Calculated properties

Q: What does r2SCAN + T-matrix and Boltzmann transport give for Cd on C's site in 4H-SiC (P63mc) (4H polytype, hexagonal (h) C site, neutral, 2 unpaired electrons, 1e20 defects/cm³) (remark: this method missed its lab check; leaves out scattering by the defect's spin or reorientation)?
A: The average phonon-defect scattering rate at 2 THz is 5.0 ns⁻¹, the average phonon-defect scattering rate at 3 THz is 640 ns⁻¹, the average phonon-defect scattering rate at 4 THz is 76 ns⁻¹, the average phonon-defect scattering rate at 6 THz is 130 ns⁻¹, the average phonon-defect scattering rate at 8 THz is 200 ns⁻¹ and the average phonon-defect scattering rate at 12 THz is 160 ns⁻¹.

Task: estimate the HSE06-D3(BJ)//r2SCAN+rVV10 result for the reaction Mg(C5H5)2(g) + NH2* → NH(MgC5H5)* + C5H6(g) (exchange with a surface group; the two bonds swap partners) at a surface Al atom on otherwise clean AlN(10-10) (a neighbouring N bears H, 1.23 nm² cell) (remark: not checked against measurements; a higher saddle may lie on the way; a lower path may exist; crowded by its periodic images).
Answer: TS energy vs. separated reactants -0.72 eV and E$_{a}$,rev (from adsorbed products) 0.14 eV

Q: What does DFT-r2SCAN give for interstitial Ni in amorphous Hf$_{2}$Si$_{2}$O$_{5}$N$_{2}$ (charge +1, mean over cells) (remark: not checked against measurements; a learned potential made the glass)?
A: The diffusion barrier for 10 Å of travel starting at the global-minimum site is 1.92 eV.

Q: What does r2SCAN+rVV10 on rescaled PBEsol geometries give for atomic iodine adsorbed on the (100) surface of Cu (Fm$\bar{3}$m, cubic) (unreconstructed, with the step along [011], on the vicinal (9 -1 1) surface with terraces 11.4 Å wide, one I per 7.6 Å of step, with I at the step, bonded to 2 Cu of the step's edge and 2 Cu of the terrace) (remark: not checked against measurements)?
A: The energy relative to the most stable terrace site is -0.02 eV.

Q: What does PBEsol ΔSCF on r2SCAN+rVV10 geometries give for a C atom (bonded to 2 H and 2 C; one of 2 alike) of intact adsorbed BuNH2 on non-crystalline HfO$_{2}$ carrying 6.7 OH per nm² of surface (coverage 0.84 per nm²) (remark: not checked against measurements; one small patch, and a learned potential made the glass)?
A: The core-level C 1s binding-energy shift (relative to C bonded to 2 H and 2 C in gaseous BuNH2, a mean over 2 such atoms) is -0.92 eV.

Task: estimate the PBEsol + spin-orbit coupling + Landauer transport result for Al-decorated Σ3 (111)[1$\bar{1}$0] STGB of BCC W (substituting for W, 2.87 solute atoms per nm²) (remark: the same calculation in r2SCAN missed its lab check on pure metals' clean boundaries; the functionals differ widely on the added resistance; may not be converged).
Answer: additional specific resistance due to the solute 0.43 fΩ m², areal resistance 1.88 fΩ m², mean electron reflection probability 59.8 % and ballistic Landauer conductance per unit area 0.3185 ×10¹⁵ S/m²

Q: What does rev-vdW-DF2 give for CH$_{2}$CHC* → CHCHC* + H* on D0₂₃-ZrAl$_{3}$(110), Al-terminated (remark: this method missed its lab check)?
A: The activation energy from the adsorbed reactant is 1.30 eV.

Task: estimate the rev-vdW-DF2 result for subsurface silicon occupying an interstitial position in Ru(10$\bar{1}$1) (1.5 Si atoms/nm², most stable site 2.15 to 4.3 Å deep) (remark: this method missed its lab check on pure metals; metastable, as a structure with a displaced host atom lies over 1 eV lower).
Answer: absorption energy (Si taken from solid Si, negative if exothermic) 4.31 eV and ΔE relative to on-surface Si 6.12 eV

Q: What does r2SCAN+rVV10 on r2SCAN geometries give for interstitial Rh in amorphous Zr$_{2}$Al$_{2}$O$_{7}$ (charge +1, Fermi level at mid-gap, mean over cells' lowest sites) (remark: not checked against measurements; a learned potential made the glass)?
A: The E$_{sol}$ (ref. bulk Rh) is 1.94 eV and the solution energy with a gas-phase Rh atom as reference is -3.85 eV.

Task: estimate the r2SCAN on HSE06 geometries result for yttrium incorporated on the aluminum sublattice adjacent to carbon incorporated on the aluminum sublattice in alpha-Al$_{2}$O$_{3}$ (R$\bar{3}$c, rhombohedral) (charge 0, spin 1/2, about C1 symmetry, nucleus: Y with 7 O at 1.98 to 2.98 Å, part of the defect, 3.19 Å from the atom with the most spin).
Answer: net spin within the atom's Voronoi cell 0.007 electrons

Task: estimate the RPBE on rescaled r2SCAN geometries result for decohesion at a (100) layer of bismuth atoms substituting for molybdenum in Mo (Im$\bar{3}$m, cubic) (2.52 Bi per nm² or 1 per 4 primitive cells of the plane, neutral cell, cut between atomic planes 1.58 Å apart) (remark: not checked against measurements; may be of another magnetic state).
Answer: change in work of separation per Bi solute atom vs. the undoped crystal, without surface relaxation -3.74 eV, σ$_{max}$ of the rigid traction–separation curve (estimated at the r²SCAN peak position) 28.9 GPa and estimated change in peak cohesive stress (σ$_{max}$ − σ$_{max}$,pure)/σ$_{max}$,pure at the r2SCAN peak-traction opening -22.2 %

Task: estimate the PBEsol on rescaled r2SCAN geometries result for a freestanding 1.05-nm-diameter nanowire oriented along the [10$\bar{1}$0] direction of Re (P6$_{3}$/mmc, hexagonal) (28 atoms per repeat) (remark: not checked against measurements).
Answer: energy ΔE above the bulk crystalline phase (T = 0 K) 1.304 eV per atom and effective surface energy γ$_{eff}$ at 0 K (excess energy per nominal area) 3.75 J m-2

Q: What does DFT-r2SCAN give for an O atom (bonded to 1 In and 2 Ga; 3.89 Å from the defect) at interstitial H (charge +1; as a hydroxyl; nearest metals Ga at 2.6 Å, Ga at 2.6 Å, Ga at 2.7 Å, Ga at 3.1 Å and In at 3.3 Å) in amorphous In-Ga oxide (In:Ga = 1:2) (remark: such values missed their lab check; a learned potential made the glass; includes a lasting rearrangement of the glass)?
A: The nuclear quadrupole coupling constant C_Q of ¹⁷O is 5.17 MHz and the η$_{Q}$ is 0.42.

Q: What does HSE06 on r2SCAN geometries give for an O atom (bonded to 2 In and 1 Zn; 2.79 Å from the defect) at an O vacancy holding one H (charge -1; as H on metal; the missing O was bonded to 1 In, 1 Ga and 1 Zn; nearest metals Ga at 1.5 Å, In at 1.9 Å, Zn at 2.4 Å, Ga at 3.4 Å and Ga at 3.6 Å) in amorphous mixed oxide of indium, gallium and zinc in the atomic proportions 2:1:1 (remark: such values missed their lab check; a learned potential made the glass; it may ionize in a larger cell; metals trap two of the electrons, and in HSE06 such forms are almost never as stable as charge +1)?
A: The nuclear quadrupole coupling constant C_Q of ¹⁷O is -4.15 MHz.

Task: estimate the DFT-r2SCAN result for a Ga atom (bonded to 4 O; 2.30 Å from the defect) at interstitial H (charge +1; as a hydroxyl; nearest metals Ga at 2.3 Å, In at 2.5 Å, Ga at 2.8 Å, In at 2.9 Å and Zn at 3.0 Å) in amorphous In-Ga-Zn oxide (In:Ga:Zn = 5:1:3) (remark: not checked against measurements; a learned potential made the glass; includes a lasting rearrangement of the glass; without the cell's charged background, about 0.2 eV higher per unit of positive charge; with the core hole its sign may differ).
Answer: initial-state contribution to the Ga 1s binding energy shift from the average over Ga atoms in the defect-free film 0.17 eV and Ga 1s binding energy shift without final-state effects, relative to the same atom in the absence of the defect 0.23 eV

Q: What does rev-vdW-DF2//r2SCAN+rVV10 give for the removal of one surface atom as Rh(g) on initially bare Rh(111), after adsorbing 1.3 I per nm² (0.75 nm² cell) (remark: not checked against measurements; an upper bound; its electronic state is in doubt; r2SCAN+rVV10's magnetism here may be an artefact)?
A: The removal energy of the most easily removed site found, with surface species providing any ligands is 7.21 eV.

Task: estimate the ωB97M-V/C-PCM//B3LYP-D4 result for the aqueous cleavage of the Si-H bond of SiH2(NH2)-H (a cluster model of hydrogen-rich nitride or polysilazane) by HF (3 further explicit waters, etchant at 1 mol/L, associative path) (remark: this method missed its lab check).
Answer: ΔG$_{RC}$ relative to isolated reactants (T = 25 °C) 16.9 kJ/mol, Gibbs energy of activation Δ‡G for TS1 measured from the isolated reactants (formation of the Si-F bond, 25 °C) 30.3 kJ/mol, relative Gibbs energy of intermediate 1 (adduct, 25 °C, separated reactants = 0) -48.3 kJ/mol, ΔG of TS2 vs. separated reactants (Si–O formation, 25 °C) 2.7 kJ/mol, second-intermediate free energy referenced to the free reactants (adduct, 25 °C) -2.1 kJ/mol and Gibbs energy of the third transition state relative to the separated reactants (Si-H breaks and 3 H transfers, 25 °C) 60.5 kJ/mol

Task: estimate the PBEsol (partly with r2SCAN force constants) + T-matrix and Boltzmann transport result for aluminum incorporated on the zinc sublattice in GaInO$_{4}$Zn (R3m, rhombohedral) (ordered model, charge +1, no free-carrier scattering, 1e20 defects/cm³) (remark: the same calculation in r2SCAN missed its lab check on dopants that give free carriers; the defect's scattering is probably a little low; the real, disordered material conducts heat much less well).
Answer: lattice contribution to the thermal conductivity in the c direction at room temperature 15.7 W/mK

Q: What does RPBE on r2SCAN geometries give for zinc in place of an copper atom in amorphous Cu$_{50}$Zr$_{50}$ (mean over sites) (remark: not checked against measurements; a learned potential made the glass; some hops end in hardly any well; only 1 site gave a value; sites were chosen for an easy hop of the host's atom)?
A: The hopping barrier to a neighbouring vacant Cu site is 0.28 eV.

Task: estimate the HSE06-D3//r2SCAN+rVV10 result for Zr(NEtMe)4 adsorbed on bare rutile TiO2(110) (coverage 0.65 per nm², intact) (remark: not checked against measurements; partly dissociated, with a bond stretched by over 18%; depends on the slab's thickness; at best metastable, as a reacted form is lower in r2SCAN+rVV10; a bond of the surface opens).
Answer: energy of adsorption, negative when adsorption is favorable -2.06 eV

Q: What does ωB97M-V//r2SCAN+rVV10 give for the reaction Hf(dmae)* + 3 F* → Hf vacancy + HfF3(dmae)(g) (dmae = 2-dimethylaminoethoxide) at a top Hf atom (originally bonded to 6 F; already out on the surface, 6.3 Å from its lattice site) on surface-fluorinated monoclinic HfO$_{2}$($\bar{1}$11) (F coverage: 18.3 atoms/nm²) (in a rebuilt form of the surface, 1.31 nm² cell) (remark: not checked against measurements; the surface has many rebuilt forms, and lower ones may exist; the surface is metastable, as it has a lower form)?
A: The energy cost of releasing the etch product from the surface into the gas phase is 3.08 eV.

Q: What does r2SCAN ΔSCF on r2SCAN+rVV10 geometries give for an O atom (bonded to H and C, and to La of the surface; accepting 2 H bonds from O, donating an H bond to O) of intact adsorbed iPrOH on hydroxylated hexagonal La2O3(0001), with 10.0 OH per nm² (coverage 0.83 per nm²) (remark: not checked against measurements; one of several forms of this termination; the surface is metastable, as it has a lower form)?
A: The initial-state part of the O 1s shift (relative to O bonded to H and C in gaseous iPrOH) is -0.71 eV.

Q: What does r2SCAN+rVV10 give for the band of the antisymmetric deformation of CH3 bonded to N (the higher in wavenumber of 2 such; one mode per cell) at the reacting site before the step O-Hf(NEtMe)(OH)2* + H2O → O-Hf(OH)3* + HNEtMe (earlier: Hf(NEtMe)4 binds at O-H and loses NEtMe as HNEtMe, then H2O replaces the grafted group's NEtMe with OH, releasing HNEtMe (twice)) on (101) surface of α-cristobalite SiO$_{2}$ with 4.9 Q³ silanols/nm² (1.6 nm² cell) (remark: not checked against measurements)?
A: The I$_{IR}$ per cell (E ⊥ surface) is 5.6 km/mol.

Q: What does LAK on r2SCAN geometries give for a Zn atom (neighbours O at 1.97, 2.00 and 2.00 Å; H at 1.67 Å; nearest metal Zn at 3.02 Å; 1.67 Å from the defect) at an O vacancy holding two H (charge 0; as two H on metals; the missing O was bonded to 2 In and 2 Zn; nearest metals In at 2.0 Å, Zn at 2.1 Å, Zn at 2.2 Å, In at 2.9 Å and Ga at 3.1 Å) in amorphous In-Ga-Zn oxide (In:Ga:Zn = 1:1:4) (remark: such values missed their lab check; a learned potential made the glass)?
A: The ⁶⁷Zn quadrupole coupling C_Q (eQV_zz/h) is 16.5 MHz and the η$_{Q}$ is 0.84.